crystal  space group  system  functional  remark  result  measured
Cd3B2Sn3C2  P-6m2, No. 187  (0001) biaxial strain, ε = +1.6%  r²SCAN  doubtful  DOS near EF (about ±0.2 eV) 0.203 states/eV per atom  -
Co2Ni2Cu  R-3m, No. 166  (0001) biaxial strain, ε = +3%  GGA-PBEsol  -  DOS near EF (about ±0.2 eV) 1.174 states/eV per atom; spin polarization ratio near the Fermi energy -71.58 %; max. atomic spin moment ms 1.674 μB; strain energy per atom 25.61 meV atom⁻¹; half-trace of the in-plane stress tensor (compression negative) 11.99 GPa  -
VZn2Al  P4/mmm  -3% biaxial strain in the (100) plane  r²SCAN  -  DOS near EF (about ±0.2 eV) 0.298 states/eV per atom; mean carrier speed at the Fermi energy 4.934 10⁵ m/s  -
YTiFe2Co2  Imm2, No. 44  with the lattice vectors of YHfFe2Co2  GGA-PBE  doubtful  DOS near EF (about ±0.2 eV) 1.024 states/eV per atom; spin polarization ratio near the Fermi energy -50.64 %; max. atomic spin moment ms 2.197 μB  -
SrCaCo2O5  Pmmm, No. 47  (001) biaxial strain, ε = -2.4%  LDA+U  -  DOS near EF (about ±0.2 eV) 0.135 states/eV per atom; spin polarization ratio near the Fermi energy -46.30 %; max. atomic spin moment ms 2.581 μB  -
Ti7V  P-6m2, No. 187  -  GGA-PBEsol  -  DOS near EF (about ±0.2 eV) 1.351 states/eV per atom  -
PtSTe  -  two-dimensional (2D) nanosheet  GGA-PBE  -  DOS near EF (about ±0.2 eV) 0.990 states/eV per atom  -
Au2Ag3In3  Pmm2, No. 25  -3% uniaxial deformation along [100]  vdW-DF-cx  -  DOS near EF (about ±0.2 eV) 0.273 states/eV per atom  -
Sr3Zr3In2N2  P-4m2, No. 115  -  GGA-PBE  -  DOS near EF (about ±0.2 eV) 0.571 states/eV per atom  -
Bi2RuFeO6  R3  -1% biaxial strain in the (0001) plane  GGA-PBEsol  -  DOS near EF (about ±0.2 eV) 0.675 states/eV per atom; spin polarization ratio near the Fermi energy 24.41 %; max. atomic spin moment ms 3.595 μB; strain energy per atom 1.752 meV atom⁻¹; half-trace of the in-plane stress tensor (compression negative) -2.205 GPa  -
TiNbN2  P4/mmm  +0.5% uniaxial strain along [110]  GGA-PBE  -  DOS near EF (about ±0.2 eV) 0.455 states/eV per atom; mean carrier speed at the Fermi energy 8.035 10⁵ m/s; strain energy per atom 0.398 meV atom⁻¹; uniaxial stress (tension positive) 2.978 GPa  -
NbCr3C4  Pmmm, No. 47  -  r²SCAN  -  DOS near EF (about ±0.2 eV) 0.464 states/eV per atom; spin polarization ratio near the Fermi energy 60.84 %; max. atomic spin moment ms 2.059 μB  -
Hf5TaC4  P-3m1, No. 164  with the lattice vectors of Hf5VC4  GGA-PBE  doubtful: the k-mesh, or the interpolation on it, may be too coarse  DOS near EF (about ±0.2 eV) 0.347 states/eV per atom  -
PtNi3Ge2Si2  Pm, No. 6  -  GGA-PBEsol  -  DOS near EF (about ±0.2 eV) 0.296 states/eV per atom  -
HfSnP2I2  Pm, No. 6  -3% (100) biaxial strain, out-of-plane dimension fixed  optB88-vdW  -  DOS near EF (about ±0.2 eV) 0.358 states/eV per atom; strain energy per atom 13.97 meV atom⁻¹; half-trace of the in-plane stress tensor (compression negative) -2.598 GPa  -
SiGe  P63/mmc  on the lattice of SiSn  optB86b-vdW  -  DOS near EF (about ±0.2 eV) 0.571 states/eV per atom  -
γ-TiH  P42/mmc, No. 131  -  optB86b-vdW  -  DOS near EF (about ±0.2 eV) 0.607 states/eV per atom; mean carrier speed at the Fermi energy 2.408 10⁵ m/s  -
PdPtSi  P-62m, No. 189  -  GGA-PBEsol  -  DOS near EF (about ±0.2 eV) 0.173 states/eV per atom  -
InGaNAs  R3m, No. 160  -  PBE+D3(BJ)  -  DOS near EF (about ±0.2 eV) 0.102 states/eV per atom  -
L12 Ag3Au  Pm-3m  -  DFT-LDA  -  DOS near EF (about ±0.2 eV) 0.254 states/eV per atom; mean carrier speed at the Fermi energy 11.14 10⁵ m/s  -
InAlNSb  P3m1, No. 156  -  r²SCAN  -  DOS near EF (about ±0.2 eV) 0.193 states/eV per atom  -
AuAg2Bi2  Cmce, No. 64  (100) biaxial strain, ε = +2.4%  RPBE  doubtful  DOS near EF (about ±0.2 eV) 0.422 states/eV per atom  -
Ru2Mo  P-3m1, No. 164  -  GGA-PBEsol  -  DOS near EF (about ±0.2 eV) 0.980 states/eV per atom; mean carrier speed at the Fermi energy 3.901 10⁵ m/s  -
NbCoB  P-62m, No. 189  -  DFT-LDA  -  DOS near EF (about ±0.2 eV) 0.915 states/eV per atom  -
TiGe  R-3m  -  GGA-PBEsol  -  DOS near EF (about ±0.2 eV) 0.888 states/eV per atom  -
FeCoPtNi  Pmmm  -  r²SCAN  -  DOS near EF (about ±0.2 eV) 0.594 states/eV per atom; spin polarization ratio near the Fermi energy -46.40 %; max. atomic spin moment ms 3.359 μB  -
LaNi2Ge2  I4/mmm, No. 139  with the lattice vectors of LaNi2P2  WC  -  DOS near EF (about ±0.2 eV) 0.806 states/eV per atom  -
Pb3Si5  Amm2, No. 38  -  GGA-PBE  -  DOS near EF (about ±0.2 eV) 0.264 states/eV per atom  -
LaRu3As2  P6/mmm, No. 191  -  LAK  -  DOS near EF (about ±0.2 eV) 0.590 states/eV per atom  -
Fe  Im-3m  started as Fmmm  TPSS  -  DOS near EF (about ±0.2 eV) 0.842 states/eV per atom; mean carrier speed at the Fermi energy 4.416 10⁵ m/s; spin polarization ratio near the Fermi energy 47.95 %; max. atomic spin moment ms 2.210 μB  ordered moment 2.2 μB (bcc, for Fe, 0 K, neutron diffraction)
rock-salt SnAs  Fm-3m  at 3 GPa  PBE+D3(BJ)  -  DOS near EF (about ±0.2 eV) 0.300 states/eV per atom; mean carrier speed at the Fermi energy 15.41 10⁵ m/s  -
Hf2VS6  C2/m, No. 12  -  DFT-LDA  -  DOS near EF (about ±0.2 eV) 0.490 states/eV per atom; spin polarization ratio near the Fermi energy 84.07 %; max. atomic spin moment ms 0.909 μB  -